DFT results

## bare Ru(0001) versus α-cristobalite SiO2(101) with 4.9 Si-H per nm², initial uptake of tricarbonyl(trimethylenemethane)ruthenium after the inhibitor aniline (100 Pa; a layer with a one-molecule gap in each cell wherever it stays), precursor pressure of 10 Pa
transition-state theory on rev-vdW-DF2//r2SCAN+rVV10 (no better than guessing on published processes) results
remark: this method missed its lab check on sticking probabilities; first steps on ideal surfaces, not a film's selectivity; this approach missed its lab check on selectivity; uptake on H-terminated cristobalite may be too high; uptake on Ru(0001) may be too high
log10 of the uptake rate on Ru(0001) over that on H-terminated cristobalite (150 °C): 22.6
log10 of the uptake rate on Ru(0001) over that on H-terminated cristobalite (250 °C): 18.9
log10 of the uptake rate on Ru(0001) over that on H-terminated cristobalite (350 °C): 16.3